{"formula": "Mg3BN3", "sg": "P4/mmm, #123", "case": "Zn-on-B substitution", "xc": "a hydrogen-like model (on r²SCAN's band mass)", "remark": "a hydrogen-like estimate", "acceptor level above the VBM [eV]": 0.06, "energy separation between the deepest defect level and the nearest band edge [eV]": 0.06}
{"formula": "c-In2O3", "case": "Zn-on-In substitution", "xc": "r²SCAN, against HSE06's band edges", "acceptor level above the VBM [eV]": 1.27, "energy separation between the deepest defect level and the nearest band edge [eV]": 1.27, "defect-related photoluminescence (PL) peak energy [eV]": 0.63, "classical capture barrier [eV]": 0.14}
{"formula": "beta-CdP2", "case": "Cu-on-Cd substitution", "xc": "r²SCAN, against HSE06's band edges", "acceptor level above the VBM [eV]": 0.15, "energy separation between the deepest defect level and the nearest band edge [eV]": 0.15}
{"formula": "tetragonal BaO2", "sg": "I4/mmm", "case": "K on Ba's site", "xc": "r²SCAN, against HSE06's band edges", "acceptor level above the VBM [eV]": 1.39, "energy separation between the deepest defect level and the nearest band edge [eV]": 1.39, "defect-related photoluminescence (PL) peak energy [eV]": 1.18, "classical capture barrier [eV]": 0.28}